Calculated properties

Ni-In-Ga compound Ni2InGa2, (10-10) slab, approximately 11 Å thick, indexed in the ordered unit cell, with Al on the outermost Ga sites by HSE06 -> density of electronic states g(E) within roughly 0.2 eV on either side of the Fermi level 0.354 states/eV per atom
Nb5Se2 (I4/mmm), sheet, 2 layers by rVV10 -> density of electronic states g(E) within roughly 0.2 eV on either side of the Fermi level 0.814 states/eV per atom
Hf-Ag-Zn compound HfAg4Zn5 (P4/mmm, tetragonal) by PBEsol -> density of electronic states g(E) within roughly 0.2 eV on either side of the Fermi level 0.358 states/eV per atom, Voigt–Reuss–Hill shear modulus 38.52 GPa, VRH Young's modulus 104.1 GPa, C11 137.9 GPa, C12 105.3 GPa, C13 108.3 GPa
FePdP (P4/nmm), (100) surface, 10.8 Å film by r²SCAN -> density of electronic states g(E) within roughly 0.2 eV on either side of the Fermi level 0.516 states/eV per atom, spin polarization around the Fermi energy -41.01 %, largest local spin magnetic moment μ_spin 2.453 μ_B
Y-Ir-Bi compound YIrBi (P-62m, hexagonal) by r2SCAN+SOC -> density of electronic states g(E) within roughly 0.2 eV on either side of the Fermi level 0.469 states/eV per atom
orthorhombic SnTi3, (110)-oriented surface, 15.0 Å thick by vdW-DF3-opt2 -> density of electronic states g(E) within roughly 0.2 eV on either side of the Fermi level 1.305 states/eV per atom
Mo-Ir compound MoIr8 (I4/mmm, tetragonal) by vdW-DF -> density of electronic states g(E) within roughly 0.2 eV on either side of the Fermi level 0.791 states/eV per atom
Mn-Fe-Al compound MnFe2Al3, (101) slab, slab thickness ca. 8 Å, Miller indices {310} in the underlying cubic lattice, In substitution at the outermost Al positions by HSE06 -> density of electronic states g(E) within roughly 0.2 eV on either side of the Fermi level 0.261 states/eV per atom, spin polarization around the Fermi energy 3.04 %, largest local spin magnetic moment μ_spin 3.820 μ_B
Ca-Mg-In compound Ca2MgIn6, (10-10) slab, approximately 11 Å thick, indexed in the ordered unit cell, with Al on the outermost In sites by PBEsol -> density of electronic states g(E) within roughly 0.2 eV on either side of the Fermi level 0.401 states/eV per atom
chromium rhodium carbide (Cr2Rh2C) (R-3m, rhombohedral), (10-11)-oriented surface, 9.3 Å thick by PBEsol -> density of electronic states g(E) within roughly 0.2 eV on either side of the Fermi level 1.004 states/eV per atom, spin polarization around the Fermi energy 9.25 %, largest local spin magnetic moment μ_spin 1.201 μ_B
Ti-V compound TiV3 (P4/nmm, tetragonal) by MS-B86bl -> density of electronic states g(E) within roughly 0.2 eV on either side of the Fermi level 1.717 states/eV per atom
Ag-Au-Sn compound AgAuSn (F-43m, cubic), (110)-oriented surface, 11.3 Å thick by mBEEF (remark: doubtful) -> density of electronic states g(E) within roughly 0.2 eV on either side of the Fermi level 0.459 states/eV per atom
Ca-Hf-Zn compound CaHf4Zn5 (P4/mmm, tetragonal), (101)-oriented surface, 13.0 Å thick by PBEsol -> density of electronic states g(E) within roughly 0.2 eV on either side of the Fermi level 0.818 states/eV per atom
yttrium aluminum silicide (YAlSi) (I4_1md, tetragonal) by HSE06 -> density of electronic states g(E) within roughly 0.2 eV on either side of the Fermi level 0.092 states/eV per atom
La-Pd-In compound La2Pd6In (P-3m1, trigonal) by HSE06 (remark: doubtful) -> density of electronic states g(E) within roughly 0.2 eV on either side of the Fermi level 0.281 states/eV per atom
calcium indium nitride (CaInN), (100) slab, approximately 11 Å thick, indexed in the ordered unit cell, with Hg on the outermost In sites by HISS -> density of electronic states g(E) within roughly 0.2 eV on either side of the Fermi level 0.237 states/eV per atom
Ti-Co compound Ti7Co6 (R-3m, rhombohedral), (10-11)-oriented surface, 12.5 Å thick by vdW-DF-C09 -> density of electronic states g(E) within roughly 0.2 eV on either side of the Fermi level 1.252 states/eV per atom
eta-Sn4Au (Ccce, orthorhombic) by optB88-vdW -> density of electronic states g(E) within roughly 0.2 eV on either side of the Fermi level 0.440 states/eV per atom
Cu2ZnAl2 (Pmmn), (100) surface, 8.1 Å film by r2SCAN+rVV10 -> density of electronic states g(E) within roughly 0.2 eV on either side of the Fermi level 0.333 states/eV per atom
La-In-Ga compound La3In2Ga2 (C2/m, monoclinic), (010)-oriented surface, 8.3 Å thick by PBEsol -> density of electronic states g(E) within roughly 0.2 eV on either side of the Fermi level 0.945 states/eV per atom
Pt-Cu-Ga compound Pt2CuGa (I4/mmm, tetragonal), (100)-oriented surface, 6.0 Å thick by MS-PBEl -> density of electronic states g(E) within roughly 0.2 eV on either side of the Fermi level 0.418 states/eV per atom
calcium silver gold arsenide (Ca2AgAuAs2), (11-20) slab, approximately 9 Å thick, with Hg on the outermost Ag sites by PBEsol -> density of electronic states g(E) within roughly 0.2 eV on either side of the Fermi level 0.376 states/eV per atom
Ti-Ag compound Ti2Ag5 (I4/mmm, tetragonal), (110)-oriented surface, 6.1 Å thick by r2SCAN+rVV10 -> density of electronic states g(E) within roughly 0.2 eV on either side of the Fermi level 0.891 states/eV per atom
Fe-Co-Pt-Ni compound FeCoPt4Ni4 (P4mm, tetragonal), (110)-oriented surface, 5.6 Å thick by PBEsol -> density of electronic states g(E) within roughly 0.2 eV on either side of the Fermi level 1.410 states/eV per atom, spin polarization around the Fermi energy -45.84 %, largest local spin magnetic moment μ_spin 3.016 μ_B
Ir-Ag-Zn compound IrAg2Zn8 (Immm, orthorhombic), (001)-oriented surface, 11.4 Å thick by HSE06 (remark: doubtful) -> density of electronic states g(E) within roughly 0.2 eV on either side of the Fermi level 0.273 states/eV per atom
W2VGeSi5 (I4mm, tetragonal), (110)-oriented surface, 4.5 Å thick by r²SCAN -> density of electronic states g(E) within roughly 0.2 eV on either side of the Fermi level 0.555 states/eV per atom
iron telluride (Fe2Te) (P-3m1, trigonal), atomically thin sheet, 2-layer-thick film by r2SCAN+SOC -> density of electronic states g(E) within roughly 0.2 eV on either side of the Fermi level 0.609 states/eV per atom, largest local spin magnetic moment μ_spin 2.754 μ_B, largest orbital moment magnitude on any atom 0.066 μ_B
RuRh2Co2Al5 (Cm), (010) surface, 8.2 Å film by HSE06 -> density of electronic states g(E) within roughly 0.2 eV on either side of the Fermi level 0.329 states/eV per atom
Ca-Pd-Ga compound Ca2Pd6Ga (C2/m, monoclinic), (001)-oriented surface, 5.9 Å thick by HSE06 -> density of electronic states g(E) within roughly 0.2 eV on either side of the Fermi level 0.218 states/eV per atom
barium calcium nickel germanide (BaCaNi4Ge2) (P-6m2, hexagonal) by HSE12s -> density of electronic states g(E) within roughly 0.2 eV on either side of the Fermi level 0.540 states/eV per atom
CaPd2Au4 (I4/mmm), (101) surface, 12.7 Å film by HSE06 (remark: doubtful) -> density of electronic states g(E) within roughly 0.2 eV on either side of the Fermi level 0.204 states/eV per atom
Sn4SbP2 (R-3m) by LDA (remark: doubtful) -> density of electronic states g(E) within roughly 0.2 eV on either side of the Fermi level 0.381 states/eV per atom